Q: What does MACE-MPA-0 (machine-learned potential) give for Au7Fe in Fm-3m?
A: The volume is 17.6 Å³ per atom.

Q: What does r²SCAN give for CNbTi in R3m (lattice parameters set to HfTiC values)?
A: The mean distance to the nearest neighbour is 2.179 Å and the mean distance from the Nb site to its 3 nearest neighbours is 2.219 Å.

Task: estimate the r²SCAN result for Al4As3Ga2N3 in P3m1.
Answer: formation energy -0.51 eV per atom

Q: What does r²SCAN give for Cu6GePt in P-6m2?
A: The density is 10.79 g/cm³, the mean distance to the nearest neighbour is 2.574 Å, the lattice constant a is 5.213 Å, the lattice constant c is 4.244 Å and the mean distance from the Pt site to its 12 nearest neighbours is 2.613 Å.